First-principles data

[rev-vdW-DF2] NbHfTe4 in P-6m2, at the lattice parameters of NbReTe4: density of states within about 0.2 eV of the Fermi energy = 0.826 states/eV per atom
[rSCAN] MoReSe4 in P-6m2: density of states within about 0.2 eV of the Fermi energy = 0.370 states/eV per atom, spin polarisation near the Fermi level = 80.68 %, largest local magnetic moment (spin contribution) = 0.906 μB
[MACE-MPA-0 (machine-learned potential)] HfGeSi2O8 in P1: aggregate shear-wave velocity V_S = 4.174 km s⁻¹, θ_D from the mean sound velocity = 638.3 K
[r2SCAN meta-GGA] cubic Li3Bi in Fm-3m (remark: without LO-TO splitting): ω_max(Γ) = 314 cm⁻¹
[WC] double perovskite cesium sodium lanthanum chloride: calculated VBM–CBM gap = 4.93 eV
[r2SCAN+D3(BJ)] TiSnS4 in Cm, -3% biaxial strain in the (100) plane, other dimensions held: E_strain = 22.87 meV atom⁻¹, average of the two in-plane principal stresses (tension taken as positive) = -5.862 GPa
[DFT (PBE)] CuBiOTe in P4/nmm, (001) biaxial strain, ε = -0.5% (remark: doubtful): density of states within about 0.2 eV of the Fermi energy = 0.092 states/eV per atom
[DFT-LDA] Zr8Al2C3N3 in P-3m1: density of states within about 0.4 eV of the Fermi energy = 0.388 states/eV per atom